With TASK, we obtain for O vacancy close to the Si(110)/SiO₂ interface (interface 2, depth 0.9 Å into a-SiO₂, 2 silicon neighbors) (remark: one site in one model; shallow levels aren't counted) a single stable charge state over the full range of EF in the Si gap of 0.00 e.